With PET-OMAD-S (machine-learned potential), we obtain for the (010) surface plane of Ir1 Pt1 Si2 [#11] (thickness t = 3.5 Å) an E_surf of 1.58 J m-2.
With DFT (LDA), we obtain for the (001) surface plane of N5 Nb1 Ti4 [#71] (thickness t = 7.5 Å) a work function of 3.12 eV.
With DFT-PBE, we obtain for C substituting for Ge (site 2 of 4) in GeSi3 [R3m] (1 in 12) (remark: doubtful: it includes the strain energy of another functional's geometry) a ΔE_sub of 1.19 eV.
With DFT-PBEsol, we obtain for the point defect F_O (site 5 of 6) in Hf1 O8 Ti3 [#38] (12.5% F-doped) a unit-cell edge length a of 3.687 Å, a unit-cell edge length b of 6.403 Å, a c of 10.90 Å, a mean distance between the dopant and its 2 nearest neighbours of 1.967 Å and a relative variation of the volume per atom of -3.200 %.